Simulation summary

| Crystal | Space group | Case | Method | Remark | Result | lab value |
|---|---|---|---|---|---|---|
| α-LiGaO2 | - | neutral Li antisite on the Ga site (Li(Ga)), calculated in a cell of 28 atoms | HSE06 hybrid DFT | - | theoretical largest energy gap near the Fermi level 5.377 eV; theoretical ε(lowest unoccupied) − ε(highest occupied) 0.000 eV; total magnetization of the cell 2 μB; maximum atom-resolved spin moment 0.265 μB | undoped LiGaO2 (Pna21): band gap 5.2 eV |
| zincblende GaP(110) | F-43m | 3.8 Å thick layer | r2SCAN meta-GGA | doubtful: it includes the strain energy of another functional's geometry | specific surface energy 0.7 J/m² | surface energy 0.94 J/m² ((110) face, fracture energy, fracture experiments) |
| Cs2PbSnI5Br | Pmmm | - | revPBE+D3(BJ) | - | directionally averaged hole effective mass (harmonic mean) 0.072 m0 | - |
| Na2H6SeSO10 | P1 | neutral Na-site vacancy (V(Na)) (site 1 of 2), calculated in a cell of 40 atoms | DFT (PBEsol) | - | total magnetization of the cell 1 μB; maximum atom-resolved spin moment 0.115 μB | - |